Computed values

According to PBEsol, Sr2Zn3 (space group Cmce) has a bulk elastic modulus of 36 GPa.

At the PET-OMat-S (machine-learned potential) level, CuGeZr (space group P4/nmm) shows a bulk elastic modulus of 130 GPa.

According to PBEsol, In2ScY2 (space group P4/mbm) has a bulk elastic modulus of 65 GPa.

At the PET-OMat-S (machine-learned potential) level, Ta2C (space group Pnma) shows a bulk elastic modulus of 247 GPa.

At the HSE06 level, Pd3S2Tl2 (space group R-3m) shows a bulk elastic modulus of 58 GPa.

According to PBEsol, LiB6C (space group Amm2) has a bulk elastic modulus of 202 GPa.

At the PBEsol level, GaHg2NaO4 (space group I-42m) shows a bulk elastic modulus of 79 GPa.

According to MACE-MPA-0 (machine-learned potential), RbNiInCl6 (space group P312) has a bulk elastic modulus of 16 GPa.

According to PBEsol, GaIn5N4Sb2 (space group Cm) has a bulk elastic modulus of 89 GPa.

According to r²SCAN, Co4Hf5Zn (space group P4/mmm) (remark: doubtful) has a bulk elastic modulus of 144 GPa.

According to PET-OMat-S (machine-learned potential), CuRh3 (space group I4/mmm) has a bulk elastic modulus of 218 GPa.

According to PET-OMAD-S (machine-learned potential), Au4IrRhZn10 (space group Cmmm) has a bulk elastic modulus of 141 GPa.